* indium orthovanadate-III, +1% biaxial strain in the (001) plane: PBEsol electron band mass 2.17 mₑ
* SnGe2SiSe8 in P-4, No. 81: WC electron band mass 0.48 mₑ
* ZnSe (zinc monoselenide) in R3m, No. 160, +1.5% biaxial strain in the (0001) plane, other dimensions held: r2SCAN electron band mass 0.12 mₑ; vs experiment: unstrained ZnSe (zincblende, F-43m): electron mass = 0.14 m_e (300 K)
* In2Al3P5 in R3m, No. 160, +2% biaxial strain in the (0001) plane: PBEsol electron band mass 0.37 mₑ
* monoclinic disilver carbonate, -1.5% uniaxial strain along [100]: LAK electron band mass 0.66 mₑ
* Rb2CuCl3 in I4/mmm: SCAN electron band mass 0.46 mₑ
* Bi2WO6 (bismuth tungsten oxide) in C2/m, No. 12, -3% uniaxial strain along [010]: mBJ electron band mass 1.25 mₑ
* KRb5Ag2Br4 in C2/m, No. 12: PBEsol electron band mass 0.67 mₑ
* Zn4Cd6SeSTe8 in P1, +1% biaxial strain in the (001) plane, other dimensions held: r2SCAN electron band mass 0.10 mₑ
* YCuS2 in C2/m, No. 12: HSE12s electron band mass 0.81 mₑ
* MgBr2 (magnesium dibromide) in I-42d, No. 122: GAM electron band mass 0.37 mₑ
* TiMnIrSn in F-43m, No. 216: r2SCAN electron band mass 0.70 mₑ
* 33R-carborundum, at 8 GPa: GFN1-xTB (tight binding) electron band mass 0.57 mₑ; vs experiment: SiC (phase not stated) at ambient pressure: electron mass = 0.6 m_e
* Li2AgAsI6 in R-3, No. 148: HSE06 (remark: doubtful) electron band mass 1.22 mₑ
* Mg3Cd2HgSe6 in P3m1, No. 156, at 8 GPa: HSE06 electron band mass 0.16 mₑ
* Ga2Al2PAs3 in P3m1, No. 156: PBEsol+D3(BJ) electron band mass 0.32 mₑ
* KAsHf2O6 in Amm2, at 6 GPa: PBEsol electron band mass 1.10 mₑ
* P3Cl14Br in I4/m, No. 87: HSE06 electron band mass 0.67 mₑ
* ZrGeO4 (zirconium orthogermanate) in Pmmm, No. 47: PBEsol electron band mass 0.29 mₑ
* CaSnSb2O8 in C2/m, No. 12: PBEsol (remark: doubtful: it relaxed to a cell whose proportions differ from the given one's by over 8%) electron band mass 0.24 mₑ
* Cs2LiNF6 in Fm-3m, No. 225, at 9 GPa: r2SCAN electron band mass 1.87 mₑ
* Ca3WO6 (tricalcium tungstate) in P21/c, No. 14: PBEsol electron band mass 1.09 mₑ
* SnGe3Si6 in Imm2: SCAN (remark: doubtful: the gap is so narrow that the bands may be inverted) electron band mass 0.27 mₑ
* Cs2NaFeBr6 in Fm-3m, No. 225: r2SCAN (remark: not the ground state; doubtful) electron band mass 2.99 mₑ
* AgHF2 (silver hydrogen difluoride) in P63/mmc, No. 194: PBEsol electron band mass 0.55 mₑ
* tetragonal beta-bismuth sesquioxide: r2SCAN electron band mass 0.34 mₑ
* Sr3CaO12 in C2, No. 5: r2SCAN electron band mass 1.40 mₑ
* KPH in P1, No. 1, +3% uniaxial strain along [100], other dimensions held: vdW-DF2 electron band mass 0.47 mₑ
* TiSiC2 in P63mc, No. 186: PBEsol electron band mass 0.65 mₑ
* In2Ga3Al2P7 in R3m, No. 160, +1.5% uniaxial strain along [1-100], other dimensions held: PBEsol electron band mass 0.12 mₑ
* orthorhombic potassium metaaluminate, +0.8% biaxial strain in the (001) plane: HSE06 electron band mass 0.43 mₑ
* C11H20N2Te3 in P1: r2SCAN+D3(BJ) (remark: doubtful) electron band mass 3.78 mₑ